Computed values

According to rVV10, a sheet of Sn3Se4 (R-3m) (2 layers) has an energy of cleavage of 0.46 J/m^2. According to HSE06, a (010) slab of arsenopyrite-type FeAsTe (9.1 Å thin film) has an ionisation energy of 5.51 eV. At the HSE06 level, a neutral Ta-on-Mo antisite (Ta_Mo) (site 1 of 7) in Mo13Ta2 (P-1) (cell size N_atoms = 30) shows an electronic density of states near the Fermi level (within about 0.4 eV) of 0.396 states/eV per atom. According to PBEsol, PdPtSc2 (Fm-3m) has a formation energy per atom of -1.07 eV/atom. According to HSE06, NbVW2 (F-43m) has a formation energy per atom of -0.05 eV/atom. At the rVV10 level, a sheet of Sb2SeTe2 (P-1) (1-layer) shows a conduction band minimum below the vacuum level of 4.69 eV. At the BEEF-vdW level, a neutral Zr-on-Zn antisite (Zr_Zn) in SnZn2Zr5 (Fmmm) (32-atom supercell, referenced to the pure elements) (remark: doubtful: it includes the strain energy of another functional's geometry) shows an E_form of 0.66 eV. According to PBEsol, WNbB (Cmcm) has a formation energy per atom of -0.55 eV/atom. According to optB88-vdW, a neutral S-on-Se antisite (S_Se) (site 2 of 5) in Sn2TaSSe5 (P3m1) (36-atom supercell, referenced to the pure elements) has an E_form of -0.34 eV. At the HSE06 level, TlRbBr3 (R-3) shows a theoretical widest gap in the density of states around EF of 1.794 eV and a theoretical energy gap between occupied and unoccupied states of 1.793 eV. According to HISS, a (010) slab of UNa2S3 (C2/m) (5.9 Å thin film) has a maximum local spin moment of 1.851 μ_B. At the PBEsol level, a (010) film of PdNiSn (about 9 Å thick (on the ordered crystal's own axes)) shows a work function Φ of 4.63 eV.